KIF2 in P63/mmc, hexagonal, +3% biaxial strain parallel to (10-10), zero out-of-plane strain; PET-MAD-S 1.6 (machine-learned potential) (remark: without LO-TO splitting); highest optical phonon frequency at Γ 469 cm-1
Be2Nb in P6/mmm, hexagonal; HISS; C13 126.5 GPa; C33 335.3 GPa; C44 205.2 GPa; Poisson's ratio from the Hill-averaged bulk and shear moduli 0.155; v_L (polycrystal) 8.457 km s⁻¹; polycrystalline transverse sound velocity 5.405 km s⁻¹
AlGaSe4 in P1, triclinic; PET-OMat-S+D3(BJ) (machine-learned potential); maximum zone-centre phonon frequency ω_max of the modelled cell 416.7 cm-1; ΔH_mix relative to GaSe2 (P-1) and AlSe2 (P-1) 0.615 meV per atom
hcp Ni in P63/mmc, hexagonal; PBEsol; DOS within ~0.2 eV of E_F 1.980 states/eV per atom; spin polarisation in the vicinity of the Fermi level -82.88 %; highest spin magnetic moment among all atomic sites 0.641 μB [measured: Ni (fcc, Fm-3m): ordered moment 0.6 μB (for Ni, 0 K, neutron diffraction)]